formula & space group & system & theory & remark & result & experiment \\
\hline
monoclinic Ir₂CoO₆ & C2/c & - & PBE+U & - & mean atomic volume 14 Å^3/atom & - \\
ScTi4Fe5Sn5 & R3m & - & DFT (PBE) & - & cell parameter a 4.291 Å; lattice parameter c 52.95 Å & - \\
hexagonal WVS₄ & P6̄m2 & (0001) biaxial strain, ε = +1% & hybrid DFT (HSE06) & - & maximum site-projected spin moment 1.021 μB & - \\
cubic Ca₆N₂SbAs & Fm3̄m & (110) biaxial strain, ε = +2.4% & HSE06@PBE & - & theoretical minimum direct energy gap 1.501 eV & - \\
tetragonal SnSiO₄ & I4₁md & - & DFT (LDA) & - & electron band mass 0.27 m_0 & - \\
tetragonal Ge₂SiN₄ & I4̄2d & (001) biaxial strain, ε = -1.2% & HSE06@PBE & - & theoretical minimum direct energy gap 4.210 eV & - \\
monoclinic TaNbN & Cm & - & DFT (LDA) & - & D(E) averaged from about 0.2 eV below to about 0.2 eV above EF 0.375 states/eV per atom & - \\
orthorhombic HfNb₂Si₆ & C222 & - & PET-OMAD-S (machine-learned potential) & - & formation energy -0.6 eV per atom & - \\
tetragonal Hf₃ZrO₈ & P4̄m2 & (100) biaxial strain, ε = -0.8% & PET-MAD-S 1.6 (machine-learned potential) & - & mean atomic volume 11 Å^3/atom & - \\
cubic KTlCr₂F₆ & Fm3̄m & (001) biaxial strain, ε = +3% & MACE-MPA-0 (machine-learned potential) & doubtful: this method may have relaxed the cell to another structure than the given one & energy difference ΔE with respect to the unstrained lattice -18.35 meV per atom; average in-plane stress (σxx + σyy)/2 (tensile > 0) 0.035 GPa & - \\
n = 2 Ruddlesden–Popper Sr₃Ti₂O₇ & - & - & DFT (r2SCAN) & - & cell parameter a 3.902 Å; lattice parameter c 20.34 Å; ρ 5.045 g/cm³; average nearest-neighbor distance 2.111 Å & a = 3.9, c = 20.4 Å (Ruddlesden-Popper) \\
tetragonal CoRuGeSi & P4mm & under biaxial strain of -3% in the (110) plane, other dimensions fixed & DFT (LDA) & - & D(E) averaged from about 0.2 eV below to about 0.2 eV above EF 0.656 states/eV per atom; mean Fermi speed 2.476 10⁵ m/s; energy difference ΔE with respect to the unstrained lattice 41.28 meV per atom; average in-plane stress (σxx + σyy)/2 (tensile > 0) -19.41 GPa & - \\